## Al₂AsIn₆N₄P₃ in Cm
PBEsol results
calculated band gap: 0.00 eV

## Mg3IrCu2 in P-3m1
HSE06 results
density of states within about 0.4 eV of the Fermi level: 0.256 states/eV per atom

## HfMoPt₄Si₆ in Pm, Ge substitutional on Si (next to 2 Hf, 2 Mo and 2 Pt), site fraction 1/12
HSE12s results
density of states within about 0.4 eV of the Fermi level: 0.228 states/eV per atom

## Ge3SiC in Cm, N substituting for C (next to 3 Ge and 1 Si), 1 in 6
r2SCAN results
lattice constant a: 11.98 Å
lattice constant b: 3.730 Å
lattice constant c: 8.955 Å
mean distance from the doped site to its 4 nearest neighbours: 2.116 Å
change in volume per atom: 0.390 %